DFT results

compound	system	theory	remark	0 K thermochemical threshold energy [eV]
the gas-phase ion-pair formation e⁻ + YH(OMe)2 → Y(OMe)2⁺ + H⁻ + e⁻	-	ωB97M-V//ωB97X-D3(BJ)	not checked against measurements	7.68
gas-phase DI channel e⁻ + AlF3 → 2e⁻ + AlF2⁺ + F	-	r2SCAN-D4//ωB97X-D3(BJ)	not checked against measurements	15.29
the gas-phase dissociative ionization e⁻ + BH(AsH3) → BH + AsH3⁺ + 2 e⁻	-	B2GP-PLYP-D3(BJ)//ωB97X-D3(BJ)	not checked against measurements; a ground state's spin is unsure; a species has a lower, rearranged form; the neutral has a lower form	10.04
gas-phase ion-pair dissociation e⁻ + WBr4 → WBr3⁺ + Br⁻ + e⁻	-	CCSD(T)//ωB97X-D3(BJ)	not checked against measurements; a ground state's spin is unsure	7.91
gas-phase dissociative electron attachment e⁻ + AlH3(OMe2) → AlH2(OMe2)⁻ (as loosely held pieces) + H	-	ωB97M-V//ωB97X-D3(BJ)	not checked against measurements	3.27
gas-phase DEA reaction HNSi + e⁻ → NH⁻ + Si	parent molecule: iminosilylene	r2SCAN-D4//ωB97X-D3(BJ)	not checked against measurements	6.01
gas-phase dissociative ionization e⁻ + YCl2(SMe) → YCl2⁺ + SMe + 2 e⁻	-	r2SCAN-D4//ωB97X-D3(BJ)	not checked against measurements	10.22
dissociative attachment process e + RuO2F → F⁻ + RuO2 in the gas phase	-	B2GP-PLYP-D3(BJ)//ωB97X-D3(BJ)	not checked against measurements	0.81
gas-phase ion-pair formation e⁻ + i-C3F7CN → CF3CF(CF2)CN⁺ + F⁻ + e⁻	parent molecule: heptafluoroisobutyronitrile	B2GP-PLYP-D3(BJ)//ωB97X-D3(BJ)	not checked against measurements	11.07
the gas-phase ion-pair formation e⁻ + Me2NNH2 → NMe2⁺ + NH2⁻ + e⁻	parent molecule: 1,1-dimethylhydrazine	ωB97M-V//ωB97X-D3(BJ)	not checked against measurements; a ground state's spin is unsure; the ion is taken intact, though it has a lower isomer	10.74
gas-phase dissociative ionization e⁻ + ZnMe(NEt2) → Zn(NEt2) + CH3⁺ + 2 e⁻	-	B2GP-PLYP-D3(BJ)//ωB97X-D3(BJ)	not checked against measurements	12.98
gas-phase dissociative ionization e⁻ + AlCl3(SMe2) → AlCl2(SMe2) + Cl⁺ + 2 e⁻	-	r2SCAN-D4//ωB97X-D3(BJ)	not checked against measurements	18.18
gas-phase dissociative ionization e⁻ + ZrCp2Me → ZrCp2⁺ + CH3 + 2 e⁻	-	PBE0-D3(BJ)//ωB97X-D3(BJ)	not checked against measurements	8.03
the gas-phase dissociative ionization e⁻ + BF(NH3) → BF⁺ + NH3 + 2 e⁻	-	PBE0-D3(BJ)//ωB97X-D3(BJ)	not checked against measurements	10.92
gas-phase dissociative ionization e⁻ + ZnMe(OiPr) → ZnMe⁺ + OiPr + 2 e⁻	-	PBE0-D3(BJ)//ωB97X-D3(BJ)	not checked against measurements	10.92
gas-phase DEA reaction MgCl(OH) + e⁻ → Mg(OH)⁻ + Cl	-	r2SCAN-D4//ωB97X-D3(BJ)	not checked against measurements	3.73
gas-phase ion-pair formation e⁻ + SiMeBr3 → SiMeBr2⁺ + Br⁻ + e⁻	-	r2SCAN-D4//ωB97X-D3(BJ)	not checked against measurements	7.77
gas-phase reaction e + CFCl3 → CCl3 + F⁺ + 2e	-	B2GP-PLYP-D3(BJ)//ωB97X-D3(BJ)	this method's mean absolute error is over its lab check's limit	21.75
gas-phase ion-pair formation e⁻ + SiF(NMe2) → Si(NMe2)⁺ + F⁻ + e⁻	-	B2GP-PLYP-D3(BJ)//ωB97X-D3(BJ)	not checked against measurements	9.27
gas-phase dissociative ionization e⁻ + BH(OMe) → B(OMe) + H⁺ + 2 e⁻	-	B2GP-PLYP-D3(BJ)//ωB97X-D3(BJ)	not checked against measurements	15.96
gas-phase ion-pair formation e⁻ + Mo(allyl)3 → Mo(allyl)2⁺ + allyl⁻ + e⁻	-	r2SCAN-D4//ωB97X-D3(BJ)	not checked against measurements	8.35
gas-phase dissociative ionization e⁻ + HfMeCl3 → HfMeCl2 + Cl⁺ + 2 e⁻	-	ωB97M-V//ωB97X-D3(BJ)	not checked against measurements	18.41
gas-phase ion-pair formation e⁻ + Sn(OMe) → Sn⁺ + OCH3⁻ + e⁻	-	CCSD(T)//ωB97X-D3(BJ)	not checked against measurements	8.77
gas-phase dissociative electron attachment e⁻ + HfEtCl3 → HfCl3⁻ + C2H5	-	ωB97M-V//ωB97X-D3(BJ)	not checked against measurements	1.86
the gas-phase dissociative ionization e⁻ + AlOI → AlI⁺ + O + 2 e⁻	-	B2GP-PLYP-D3(BJ)//ωB97X-D3(BJ)	not checked against measurements	13.11
the gas-phase dissociative ionization e⁻ + AsCl2(NHMe) → AsCl2 + NHMe⁺ (rearranged) + 2 e⁻	-	ωB97M-V//ωB97X-D3(BJ)	not checked against measurements	8.71
formation of the GeOI⁺/I⁻ ion pair (cation rearranged) in electron collisions with free GeOI2 molecules	-	B2GP-PLYP-D3(BJ)//ωB97X-D3(BJ)	not checked against measurements	7.41
gas-phase DI channel e⁻ + AlH(NiPr2) → 2e⁻ + Al(NiPr2)⁺ + H	-	PBE0-D3(BJ)//ωB97X-D3(BJ)	not checked against measurements	9.02
gas-phase dissociative ionization e⁻ + Y(EtCp) → Y + EtCp⁺ + 2 e⁻	-	PBE0-D3(BJ)//ωB97X-D3(BJ)	not checked against measurements; a ground state's spin is unsure; an atom's spin-orbit lowering may be too small	11.72
the gas-phase dissociative electron attachment e⁻ + CH2NH2 → NH2⁻ + CH2	parent molecule: aminomethyl radical	ωB97M-V//ωB97X-D3(BJ)	not checked against measurements	3.73
gas-phase dissociative ionization e⁻ + CoMe2 → CoMe + CH3⁺ + 2 e⁻	-	ωB97M-V//ωB97X-D3(BJ)	not checked against measurements	11.83
dissociative attachment process e + C2HF5 → H⁻ + C2F5 in the gas phase	parent molecule: pentafluoroethane	B2GP-PLYP-D3(BJ)//ωB97X-D3(BJ)	not checked against measurements	3.78